compound, space group, system, functional, remark, result
trigonal titanium dioxide (TiO₂), "P3₂21, No. 154", +2.4% biaxial (0001) strain at constant perpendicular cell length, PBEsol, doubtful: it includes the strain energy of another functional's geometry, elastic strain energy 21.14 meV atom⁻¹
BePO₃, -, 2D sheet, HSE06, -, theoretical minimum direct band gap 5.378 eV